{"formula": "Lu2CuAl3", "sg": "R-3m, no. 166", "case": "(20-25) facet", "xc": "r²SCAN", "work function φ [eV]": 3.6}
{"formula": "KSc2PaS4", "sg": "R-3m", "case": "(0001) surface", "xc": "r²SCAN", "work function φ [eV]": 2.1}
{"formula": "Mg3Si2", "sg": "P4/mbm, no. 127", "case": "(201) facet", "xc": "r²SCAN", "work function φ [eV]": 3.8}
{"formula": "EuNi2As2", "sg": "P4/nmm, no. 129", "case": "(101) facet", "xc": "r²SCAN", "work function φ [eV]": 2.9}
{"formula": "Cs2Sc6Te9", "sg": "P-62m", "case": "(0001) surface", "xc": "r2SCAN+rVV10", "work function φ [eV]": 1.2}
{"formula": "ScNi4As2", "sg": "P42/mnm", "case": "(201) surface, no spin", "xc": "r²SCAN", "work function φ [eV]": 4.5}
{"formula": "Ni3Ru2Al6", "sg": "P-3m1, no. 164", "case": "(11-20) facet, no spin", "xc": "r²SCAN", "work function φ [eV]": 4.8}
{"formula": "HfAl2Ge2", "sg": "P-3m1, no. 164", "case": "(01-12) facet", "xc": "r²SCAN", "work function φ [eV]": 4.1}
{"formula": "Zr2VSi2", "sg": "P4/mbm", "case": "(310) surface", "xc": "r²SCAN", "work function φ [eV]": 4.0}
{"formula": "KLa2Te3", "sg": "Immm", "case": "(001) surface", "xc": "r2SCAN+rVV10", "work function φ [eV]": 2.6}
{"formula": "TaNi2", "sg": "I4/mmm, no. 139", "case": "(103) facet, no spin", "xc": "PBEsol", "work function φ [eV]": 4.7}
{"formula": "Ti2PtAuBN", "sg": "P-3m1, no. 164", "case": "(0001) facet", "xc": "r²SCAN", "work function φ [eV]": 5.0}
{"formula": "LaZr2N3", "sg": "P-3m1, no. 164", "case": "(10-12) facet", "xc": "r²SCAN", "work function φ [eV]": 1.8}
{"formula": "Li2CuZn", "sg": "Fm-3m", "case": "(110) surface", "xc": "r²SCAN", "work function φ [eV]": 3.4}
{"formula": "Zr2W3Si", "sg": "P6_3/mmc, no. 194", "case": "(10-12) facet", "xc": "r²SCAN", "work function φ [eV]": 3.8}
{"formula": "Ti2TaPtC2Bi", "sg": "P2/m, no. 10", "case": "(001) facet", "xc": "r²SCAN", "work function φ [eV]": 4.2}
{"formula": "RaTaO3", "sg": "Pm-3m, no. 221", "case": "(110) facet", "xc": "r²SCAN", "work function φ [eV]": 2.7}
{"formula": "Re3Ni2Ir", "sg": "Pmma, no. 51", "case": "(100) facet, no spin", "xc": "r²SCAN", "work function φ [eV]": 5.3}
{"formula": "Li2PdAl", "sg": "F-43m, no. 216", "case": "(110) facet", "xc": "r²SCAN", "work function φ [eV]": 3.8}
{"formula": "CoGeAs", "sg": "P2_1/c, no. 14", "case": "(100) facet", "xc": "r²SCAN", "work function φ [eV]": 4.4}
{"formula": "Ta4MnAl7", "sg": "R-3m, no. 166", "case": "(11-26) facet", "xc": "r²SCAN", "work function φ [eV]": 4.4}
{"formula": "tungsten diboride", "sg": "R-3m, no. 166", "case": "(10-11) facet", "xc": "r²SCAN", "work function φ [eV]": 4.6}
{"formula": "Hf2GeAs3", "sg": "P-4m2", "case": "(111) surface", "xc": "r²SCAN", "work function φ [eV]": 4.5}
{"formula": "CoCu2Ga7", "sg": "P4/mnc", "case": "(111) surface, no spin", "xc": "r²SCAN", "work function φ [eV]": 4.3}